First-principles data

1. Sc<sub>3</sub>TeSe in P2<sub>1</sub>/m, (0 1 0) facet, 5.8-Å-thick slab: PBEsol (remark: doubtful: the cell's symmetry or starting geometry may have kept it from a lower structure) density of states within about 0.2 eV of the Fermi level 1.297 states/eV per atom
2. NiAu<sub>2</sub> in C2/m, (0 0 1) facet, 6.7-Å-thick slab: LDA density of states within about 0.2 eV of the Fermi level 1.031 states/eV per atom, spin polarisation near the Fermi level -46.57 %, largest spin moment on one atom 0.330 μB
3. VMo<sub>6</sub> in R-3m: r²SCAN density of states within about 0.2 eV of the Fermi level 0.498 states/eV per atom
4. CaCuO<sub>2</sub> in Cmcm: PBEsol density of states within about 0.2 eV of the Fermi level 0.172 states/eV per atom